* tetragonal WO<sub>3</sub> in P4/ncc, uniaxially strained by +1.5% along [001], zero transverse strain: TPSSh computed lowest direct band-gap energy E<sub>dir</sub> 1.774 eV, median optical transition energy 5.498 eV; vs experimental value: unstrained WO3 (P21/c): smallest direct gap = 3.5 eV (direct optical gap, photoelectrochemical)
* Mo<sub>3</sub>Ti<sub>5</sub> in P4/mmm, -0.75% uniaxial deformation along [001]: MS-B86bl average volume per atom 16.3 Å^3/atom
* OsNb<sub>2</sub> in P-3m1, constrained to the V<sub>2</sub>Os lattice: DFT (r2SCAN) average distance from each atom to its closest neighbor 2.551 Å, mean distance between the niobium site and the 14 closest atoms 2.768 Å
* AlWSe<sub>4</sub> in Pmmm: DFT (LDA) average DOS within approximately ±0.4 eV of the Fermi level 0.596 states/eV per atom
* VMgN<sub>2</sub> in P6<sub>3</sub>/mmc: MS2 average volume per atom 9.1 Å^3/atom
* Li<sub>2</sub>Au<sub>2</sub>La in I4/mmm, biaxially strained by -1.6% in the (001) plane: TM average volume per atom 20.3 Å^3/atom
* In<sub>3</sub>Cs<sub>3</sub>Sb<sub>2</sub> in R-3m: SCAN+rVV10 (remark: doubtful: the average over energy may be far from the value at the Fermi level itself, and can even change the other way) average DOS within approximately ±0.2 eV of the Fermi level 1.115 states/eV per atom
* YGaSnSi in P4/mmm, +3% biaxial strain in the (110) plane: DFT (r2SCAN) (110) out-of-plane strain -1.532 %